Simulation summary

clean Cu(100) surface after uptake of 11.8 Br atoms/nm², reaction 1/2 Br2(g) → Br(surface), cell area 1.01 nm² by RPBE//r2SCAN+rVV10 (remark: r2SCAN+rVV10 missed its lab check; a rebuilt layer, which a real surface needn't reach) → coverage-averaged reaction energy, 0 → this coverage -0.96 eV, mean ΔE_rxn from 7.9 nm⁻² up to this coverage -0.34 eV
amorphous HfO2 with an initial OH density of 6.7 × 10¹⁴ cm⁻², after adsorbing 1.7 × 10¹⁴ HCl cm⁻², reaction HCl(g) → HCl(surface, split or whole), cell area 1.20 nm² by r2SCAN+rVV10 (remark: not checked against measurements; one patch of a glass that a learned potential made) → coverage-averaged reaction energy, 0 → this coverage -1.57 eV, mean ΔE_rxn from 0.8 nm⁻² up to this coverage -1.24 eV
Si(100)-(2×1), with one H on each dimer atom, after replacing 0.8 H per nm² by Cl, reaction H(surface) + HCl(g) → Cl(surface) + H2(g), 1.18 nm² cell by r2SCAN+rVV10 (remark: this method missed its lab check on metals) → coverage-averaged reaction energy, 0 → this coverage -0.85 eV
initially bare Al(110), after adsorbing 13.3 F per nm², reaction 1/2 F2(g) → F(surface), 0.90 nm² cell by RPBE//r2SCAN+rVV10 (remark: r2SCAN+rVV10 missed its lab check; a rebuilt layer, which a real surface needn't reach) → coverage-averaged reaction energy, 0 → this coverage -4.25 eV, mean ΔE_rxn from 8.9 nm⁻² up to this coverage -4.24 eV